First-principles data

[DFT-LDA] ordered CaMg1.5Zn0.5 (space group No. 194), (10-10) surface, 10.6 Å thick layer (remark: doubtful: it includes the strain energy of another functional's geometry): specific surface energy = 0.77 J/m^2
[HISS] Ba2CaRuO6 (space group I4/m), S substituting for O (site 1 of 2), 16.7% S (remark: not the ground state): average DOS within approximately ±0.4 eV of the Fermi level = 0.020 states/eV per atom, net spin magnetization integrated over the cell = 2 μB, largest local magnetic moment (spin contribution) = 1.135 μB
[SOGGA] Mg-Ag-Al compound Mg3Ag4Al (space group No. 166): average DOS within approximately ±0.4 eV of the Fermi level = 0.265 states/eV per atom
[HSE06 hybrid DFT] Rh-Ag compound RhAg8 (space group No. 139), (110) surface, 12.0 Å thick layer (remark: doubtful: it includes the strain energy of another functional's geometry): specific surface energy = 0.81 J/m^2
[r2SCAN meta-GGA] Sr-Pt compound SrPt3 (space group No. 12), Au-on-Pt substitution (site 2 of 3), 1-in-27 replacement: lattice parameter a = 9.502 Å, lattice parameter b = 5.487 Å, unit-cell parameter c = 9.452 Å, ⟨d⟩ from the doped site to its 6 NNs = 2.763 Å, relative variation of the volume per atom = 0.380 %
[DFT (PBEsol)] YAlO3 (yttrium monoaluminate) (space group No. 62), Cd-on-Y substitution, 1-in-8 replacement: ΔE_sub = 8.32 eV
[r2SCAN meta-GGA] Fe-Co-Pt-Ni compound FeCo2Pt3Ni2 (space group No. 99), Au-on-Co substitution (next to 4 Co and 8 Pt), 12.5% Au doping: lattice parameter a = 2.774 Å, unit-cell parameter c = 13.53 Å, ⟨d⟩ from the doped site to its 12 NNs = 2.754 Å, relative variation of the volume per atom = 1.823 %
[r2SCAN meta-GGA] Ti2InN (space group P63/mmc), (10-10) surface, 10.6 Å film: work function φ = 3.65 eV
[DFT (PBEsol)] Au5SiSb (space group No. 123), neutral Si self-interstitial, pure-element reservoirs, 28-atom supercell (remark: doubtful): defect formation energy = 1.61 eV
[r²SCAN+D3(BJ)] Rb2ReFCl5 (space group I4mm), Br substituting for Cl (site 1 of 2), 1 in 20: net spin magnetization integrated over the cell = 12 μB, largest local magnetic moment (spin contribution) = 1.611 μB
[r2SCAN meta-GGA] Ga3AlPSb3, (11-20)-oriented slab, approximately 8 Å thick, indexed in the unit cell of the ordered structure: ionization potential = 5.08 eV
[DFT-LDA] Mo-Al compound Mo2Al (space group No. 164), (10-11) surface, 11.0 Å thick layer: work function φ = 4.17 eV
[DFT (PBEsol)] Hf-Ta-Mn compound HfTa2Mn3 (space group No. 123): average DOS within approximately ±0.2 eV of the Fermi level = 0.729 states/eV per atom, spin polarization near the Fermi level = -10.78 %, modulus of rigidity (Hill average) = 97.39 GPa, VRH Young's modulus = 255.5 GPa, elastic constant C11 = 431.2 GPa, elastic constant C12 = 130.4 GPa
[r²SCAN+D3(BJ)-ATM] Be2Zn3SSe4 (space group No. 119), Te-on-S substitution, 1-in-5 replacement (remark: doubtful: it includes the strain energy of another functional's geometry): ΔE_sub = 1.38 eV
[r2SCAN meta-GGA] GaAlBAs3 (space group No. 44), (010) surface, 11.3 Å thick layer: conduction band minimum below the vacuum level = 4.53 eV
[DFT (PBEsol)] niobium iron boride (Nb2FeB2) (space group No. 127), neutral antisite Fe on the Nb sublattice, pure-element reservoirs, 30-atom supercell: defect formation energy = 1.71 eV
[WC] Ni-Zn compound Ni7Zn (space group No. 225): average DOS within approximately ±0.4 eV of the Fermi level = 1.307 states/eV per atom, spin polarization near the Fermi level = -44.74 %, largest local magnetic moment (spin contribution) = 0.528 μB
[DFT (PBEsol)] Y2ScGaC2O2 (space group No. 10): E_form = -1.60 eV atom⁻¹
[PET-OMat-S (machine-learned potential)] yttrium scandium indium nitride (YSc2InN) (space group No. 123), neutral H interstitial, pure-element reservoirs, 30-atom supercell: defect formation energy = 0.03 eV
[DFT-LDA] rock-salt YSe (space group Fm-3m), (001) surface, 11.4 Å film: average DOS within approximately ±0.2 eV of the Fermi level = 0.512 states/eV per atom
[DFT (PBEsol)] Sc2Ir5P2 (space group P4/mmm), neutral Ir vacancy (14-fold site), 36-atom cell: average DOS within approximately ±0.4 eV of the Fermi level = 0.378 states/eV per atom
[DFT (PBEsol)] iron nickel germanide (Fe5Ni6Ge) (space group No. 71), (001) surface, 10.5 Å thick layer: specific surface energy = 2.87 J/m^2
[EAM (force field)] Ag4Au5Cu (space group P2/m): Debye temperature from elastic constants = 203.4 K
[DFT (PBEsol)] lead hafnium oxide (PbHf3O7) (space group No. 11): V/N = 14.3 Å^3/atom
[r²SCAN+D3(BJ)+SOC] Sr2AuZn4Ge3 (space group C222), Ca substituting for Sr, 1 in 6: average DOS within approximately ±0.4 eV of the Fermi level = 0.275 states/eV per atom
[r2SCAN meta-GGA] calcium gold arsenide (CaAuAs) (space group No. 187), (11-20) surface, 6.5 Å thick layer (remark: doubtful: the k-mesh, or the interpolation on it, may be too coarse): average DOS within approximately ±0.2 eV of the Fermi level = 0.208 states/eV per atom
[MACE-MPA-0 (machine-learned potential)] Ag6SbAsO8 (space group No. 195): V/N = 15.7 Å^3/atom
[r2SCAN meta-GGA] LaMnSiN (space group P4/nmm), V substituting for Mn, 1 in 8 (remark: doubtful): average DOS within approximately ±0.4 eV of the Fermi level = 0.443 states/eV per atom, spin polarization near the Fermi level = -20.16 %, net spin magnetization integrated over the cell = 13.98 μB, largest local magnetic moment (spin contribution) = 3.291 μB
[HSE06 hybrid DFT] NiBiAsO5 (space group No. 2), Ag-on-Ni substitution, 1-in-4 replacement: calculated maximum gap around the Fermi energy = 2.256 eV, calculated HOMO-LUMO energy gap ΔEHL = 2.256 eV, net spin magnetization integrated over the cell = 7 μB, largest local magnetic moment (spin contribution) = 1.768 μB
[TM] Sr-Al-Pb-Bi compound Sr2AlPbBi4 (space group No. 51) (remark: doubtful: it includes the strain energy of another functional's geometry): E_form = -0.40 eV atom⁻¹
[r²SCAN+rVV10] strontium magnesium platinum germanide (SrMg2PtGe) (space group No. 107): average DOS within approximately ±0.4 eV of the Fermi level = 0.411 states/eV per atom
[HSE06 hybrid DFT] Co-Pd-Au compound Co2PdAu6 (space group No. 12): E_form = -0.10 eV atom⁻¹